Rh₂PtCu₃ (Amm2), under +4.5% shear between [100] and [010]; DFT (PBEsol); lowest optical phonon frequency at Γ (imaginary shown as negative) 117.5 1/cm